Calculated properties

- Ni2AgAl2 [R-3m, No. 166]: GGA-PBEsol ρλ along the c-axis 13.64 10⁻¹⁶ Ω m²